Formula & Case & Theory & Remark & Binding energy of the Ru 3d5/2 photoemission line (zero at the Fermi level, calibrated using one measured line) [eV] & Ru 3d5/2 CLS relative to the substrate component [eV] & Initial-state contribution to the Ru 3d5/2 core-level shift relative to the substrate peak [eV] & Final-state contribution to the Ru 3d5/2 core-level shift relative to the substrate peak [eV] \\
\hline
0.25 ML O(hcp)/Ru(0001)-(2×2) & surface Ru atom (bonded to 9 Ru, and to Br of the adsorbate; 1.2 Å below the adsorbate-free surface's top heavy atom) beside reacted Br2 (split into 2 × Br (on Ru)), adsorption density 0.99 nm⁻² & r2SCAN ΔSCF on r2SCAN+rVV10 geometries & other products may be lower & 279.53 & -0.46 & -0.39 & -0.07 \\